First-principles data

Calculations on Cu on Ge's site in diamond-cubic Ge (Fd-3m) (at the measured lattice, charge -1, spin 1, about C3v symmetry, nucleus: Ge with 4 Ge at 2.45 to 2.46 Å, 8.0 Å from the atom with the most spin, mean of 6 alike) with HSE06 (remark: the ground state is unsure; probably depends on the cell's size; sensitive to the k-mesh; the isotropic part lacks core polarization) yield a ⁷³Ge hyperfine principal value A<sub>1</sub> (ordered by increasing magnitude) of -0.01 MHz, an intermediate-magnitude principal value of the ⁷³Ge hyperfine tensor of 0.06 MHz and a ⁷³Ge principal hyperfine coupling constant (largest in magnitude) of -1.63 MHz.